Computed values

## C15b MgLaNi4, zinc substituting for magnesium, on 1 of 4 sublattice sites
SCAN results
remark: doubtful: it includes the strain energy of another functional's geometry
substitutional energy: 0.2 eV

## tetragonal TiAu2Cu (space group P4/mmm), (110) face, d_slab = 8.4 Å
LDA results
remark: doubtful
work function φ: 4.9 eV

## U2Pd2In (space group P4/mbm), (100) surface, 7.5 Å film
SOGGA results
density of states N(E) averaged over approximately EF ± 0.2 eV: 1.866 states/eV per atom
DOS spin polarization near EF: 9.50 %
max. atomic spin moment ms: 0.317 μB

## monoclinic In4P2AsSb (space group Pm), neutral phosphorus vacancy (site 4 of 4), supercell size: 32 atoms, reference: pure elements
r²SCAN+D4 results
remark: doubtful: it includes the strain energy of another functional's geometry
E_f: 2.5 eV

## tetragonal Ra2TeF2 (space group I4/mmm), (101) face, d_slab = 8.5 Å
HSE06 results
average nearest-neighbour interatomic distance: 2.795 Å
slab thickness d between the centres of the outermost atoms: 6.765 Å
shortest nearest-neighbor distance: 2.562 Å

## rhombohedral Ti6VMoC4 (space group R3m), neutral carbon vacancy (next to 6 Ti), supercell size: 24 atoms, reference: pure elements
LDA results
remark: doubtful: it includes the strain energy of another functional's geometry
E_f: 2.9 eV

## trigonal LiGaPb2O6 (space group P-31m), vanadium substituting for lead, on 1 of 6 sublattice sites
PET-MAD-S 1.6+D3(BJ) (machine-learned potential) results
substitutional energy: -5.3 eV

## trigonal Hf3Zr4TaN8 (space group P3m1)
TPSS results
density of states N(E) averaged over approximately EF ± 0.4 eV: 0.277 states/eV per atom

## monoclinic YSc3Te8 (space group C2)
PET-MAD-S 1.6 (machine-learned potential) results
isotropic aggregate VS: 1.895 km s⁻¹
Debye temperature derived from elastic moduli: 206.7 K

## LaTaO4 (space group Cmc21), Sc substituting for Ta, 1 in 4
PET-OMat-S (machine-learned potential) results
substitutional energy: 3.9 eV

## Ca3W2N6, (101) film, about 8 Å thick (on the ordered crystal's own axes)
HISS results
remark: doubtful: this k-mesh is coarse for a metal
ionization energy: 5.1 eV

## rhombohedral Cu2Sb3 (space group R-3c)
PBEsol results
volume: 21 Å^3/atom

## rhombohedral Ta3WC3 (space group R3m), (11-20) face, d_slab = 4.6 Å
r2SCAN results
density of states N(E) averaged over approximately EF ± 0.2 eV: 0.427 states/eV per atom

## triclinic CdSnPAs (space group P1), bismuth substituting for phosphorus, on 1 of 10 sublattice sites
r²SCAN+SOC results
remark: doubtful: it includes the strain energy of another functional's geometry
substitutional energy: 0.8 eV

## Pt5Ni4 (space group C2/m), (001) surface, 15.1 Å film
r2SCAN results
magnetization M: 0.6 μB per atom

## rhombohedral Ti3Cu3S8 (space group R-3m)
N12 results
theoretical energy band gap: 0.0 eV

## fluorite-type PtIn2, lead substituting for indium, on 1 of 16 sublattice sites
r²SCAN-L results
density of states N(E) averaged over approximately EF ± 0.4 eV: 0.425 states/eV per atom

## BaFeO6I (space group P312), neutral O vacancy, 27-atom cell
r2SCAN results
remark: not the ground state
total magnetization of the cell: 15 μB
max. atomic spin moment ms: 4.012 μB

## Zr3Ni4Ge2Si2 (space group Immm)
PBEsol results
K0: 177 GPa

## monoclinic Sn3TeSe3 (space group P21/m)
HSE06 results
density of states N(E) averaged over approximately EF ± 0.4 eV: 0.293 states/eV per atom

## trigonal Zr6SnBi2 (space group P31m), neutral bismuth on the zirconium site (4-fold site), supercell size: 27 atoms, reference: pure elements
r2SCAN results
E_f: 2.5 eV

## Mg3BN3 (space group P4/mmm), Au substituting for Mg (5-fold site), 1 in 24
HSE06 results
remark: doubtful
total magnetization of the cell: 0.979 μB

## trigonal LaNi4B (space group P-31m), aluminum substituting for boron, on 1 of 6 sublattice sites
HSE06 results
density of states N(E) averaged over approximately EF ± 0.4 eV: 0.334 states/eV per atom

## monoclinic Na5GaGe2 (space group P21/m), neutral gallium on the sodium site (12-fold site), periodic cell with 32 atoms
HSE06 results
theoretical ε(lowest unoccupied) − ε(highest occupied): 0.133 eV

## orthorhombic W2TiMoS8 (space group Pmm2), arsenic substituting for sulfur (next to 2 Mo and 1 W), on 1 of 32 sublattice sites
r²SCAN+D3(BJ) results
a: 3.204 Å
b lattice parameter: 12.17 Å
unit cell dimension c: 5.594 Å
average distance from the impurity site to the 3 nearest atoms: 2.529 Å
per-atom volume change ΔV/V0: 0.241 %

## In4N3As (space group P3m1), (11-20) surface, 7.3 Å film
HISS results
theoretical energy band gap: 0.9 eV

## wurtzite-stannite Cu2HgSiS4, tellurium substituting for mercury, on 1 of 4 sublattice sites
HSE06 results
a: 7.694 Å
b lattice parameter: 6.477 Å
unit cell dimension c: 6.388 Å
average distance from the impurity site to the 4 nearest atoms: 2.707 Å
per-atom volume change ΔV/V0: 1.800 %

## orthorhombic SrCaRhAgN (space group Pmmm)
MACE-MPA-0 (machine-learned potential) results
volume: 21 Å^3/atom

## Sn2Se3 (space group Pnma), (010) surface, 4.0 Å film
SevenNet-l3i5 (machine-learned potential) results
γ_surf: 0.1 J m⁻²

## Ca2CdBi2 (space group Cmc21)
PBEsol results
VRH shear modulus G: 19.93 GPa
Hill Young's modulus EH: 50.17 GPa
Poisson's ratio from the Hill-averaged bulk and shear moduli: 0.258
polycrystalline longitudinal sound velocity: 3.010 km s⁻¹
isotropic aggregate VS: 1.718 km s⁻¹
Debye temperature derived from elastic moduli: 182.9 K

## rhombohedral InAl6P4As3 (space group R3m), sulfur substituting for phosphorus (site 3 of 4), on 1 of 12 sublattice sites
HSE06 results
remark: doubtful: it includes the strain energy of another functional's geometry
substitutional energy: 0.8 eV

## Ga2Al4N3P3 (space group P3m1), neutral Cu interstitial, 48-atom cell, from the pure elements
vdW-DF2 results
remark: doubtful: it includes the strain energy of another functional's geometry
E_f: 3.5 eV